Formula, System, Functional, Remark, Maxwellian electron-impact ionization rate coefficient at T_e = 2 eV [m³/s], Maxwellian electron-impact ionization rate coefficient at T_e = 3 eV [m³/s], Maxwellian electron-impact ionization rate coefficient at T_e = 5 eV [m³/s], Maxwellian electron-impact ionization rate coefficient at T_e = 10 eV [m³/s]
gaseous Mo(SiH3)F5, name: pentafluoro(silyl)molybdenum, binary-encounter-Bethe (BEB) theory on G0W0 levels//ωB97X-D3(BJ), not checked against measurements, 1e-16, 1.2e-15, 1.1e-14, 7.3e-14
gaseous C2H5F, name: fluoroethane, binary-encounter-Bethe (BEB) theory on G0W0 levels//ωB97X-D3(BJ), not checked against measurements, 4.2e-17, 5.6e-16, 5.2e-15, 3.5e-14
gaseous MnMe2, name: dimethylmanganese, binary-encounter-Bethe (BEB) theory on G0W0 levels//ωB97X-D3(BJ), not checked against measurements, 4e-16, 2.8e-15, 1.7e-14, 7.9e-14
gaseous FNO, name: nitrosyl fluoride, binary-encounter-Bethe (BEB) theory on G0W0 levels//ωB97X-D3(BJ), not checked against measurements, 1.5e-17, 2.2e-16, 2.3e-15, 1.8e-14
gaseous FeCpMe(CO)2, name: dicarbonyl(cyclopentadienyl)(methyl)iron, binary-encounter-Bethe (BEB) theory on Hartree-Fock orbitals with an ωB97M-V threshold, not checked against measurements, 6.7e-16, 4.4e-15, 2.6e-14, 1.3e-13
gaseous CoCl2(NMe3), name: dichloro(trimethylamine)cobalt, binary-encounter-Bethe (BEB) theory on G0W0 levels//ωB97X-D3(BJ), not checked against measurements, 4.2e-16, 3.7e-15, 2.5e-14, 1.3e-13
gaseous SnHCl3, name: trichlorohydridotin, binary-encounter-Bethe (BEB) theory on G0W0 levels//ωB97X-D3(BJ), not checked against measurements, 2.2e-16, 2.3e-15, 1.8e-14, 9.9e-14
gaseous IrCl(PF3), name: chloro(trifluorophosphine)iridium, binary-encounter-Bethe (BEB) theory on G0W0 levels//ωB97X-D3(BJ), not checked against measurements, 4e-16, 3.2e-15, 2.1e-14, 1e-13
gaseous BrF5, name: bromine pentafluoride, binary-encounter-Bethe (BEB) theory on G0W0 levels//ωB97X-D3(BJ), not checked against measurements, 2e-17, 3.6e-16, 4.4e-15, 3.6e-14
gaseous YCl3(SMe2), name: trichloro(dimethyl sulfide)yttrium, binary-encounter-Bethe (BEB) theory on G0W0 levels//ωB97X-D3(BJ), not checked against measurements, 5.5e-16, 5.1e-15, 3.5e-14, 1.8e-13
gaseous Ta(SiH3)Cl4, name: tetrachloro(silyl)tantalum, binary-encounter-Bethe (BEB) theory on G0W0 levels//ωB97X-D3(BJ), not checked against measurements, 4.8e-16, 4.5e-15, 3.2e-14, 1.7e-13
gaseous ZnH(vinyl), name: hydrido(vinyl)zinc, binary-encounter-Bethe (BEB) theory on G0W0 levels//ωB97X-D3(BJ), not checked against measurements, 2.5e-16, 2e-15, 1.2e-14, 6.2e-14
gaseous Mo(CO)4(N2), name: tetracarbonyl(dinitrogen)molybdenum, binary-encounter-Bethe (BEB) theory on G0W0 levels//ωB97X-D3(BJ), not checked against measurements, 1e-15, 5.9e-15, 3e-14, 1.4e-13
gaseous Y(NH2)2, name: diamidoyttrium, binary-encounter-Bethe (BEB) theory on G0W0 levels//ωB97X-D3(BJ), not checked against measurements, 2.7e-15, 1e-14, 3.7e-14, 1.2e-13
gaseous HfCl2I, name: dichloroiodohafnium, binary-encounter-Bethe (BEB) theory on G0W0 levels//ωB97X-D3(BJ), not checked against measurements, 7e-16, 5.1e-15, 3e-14, 1.4e-13
gaseous Ge(OH)3, name: trihydroxogermanium, binary-encounter-Bethe (BEB) theory on G0W0 levels//ωB97X-D3(BJ), not checked against measurements, 1.7e-16, 1.5e-15, 1e-14, 5.7e-14